DFT results

Formula  System  Functional  Remark  ΔE_seg for the lowest-energy segregation site, bulk MoSi2 substitutional reference (negative = attractive) [eV]
Si on the Mo site at the tetragonal MoSi2(110)‖β-Si3N4(0001) coincidence interface  Γ = 1/0.53 nm⁻² (antisite atoms), 3:1 surface-cell registry, azimuthal rotation 29.9°, Si3N4 strained 3.1% and 2.8%  DFT-r2SCAN  not checked against measurements; an idealized interface, with no sites tried inside the Si3N4; the two sides sheared, so it depends on the coverage  -4.42